| compound | system | theory | remark | emission linewidth at 0 K for hole capture by the +2 charge state [eV] |
|---|---|---|---|---|
| monoclinic hafnium oxide | C-for-O substitution adjacent to an O monovacancy, on the O site with 3 Hf neighbours at a mean 2.08 Å and the O site with 3 Hf neighbours at a mean 2.08 Å, net spin 1 μB at charge +3 and 0 μB at charge +2, in a metastable form at charge +2 | DFT (r2SCAN) | it has rearranged away from the named sites; one charge is never the lowest (negative U); the host also self-traps holes; such values missed their lab check | 0.51 |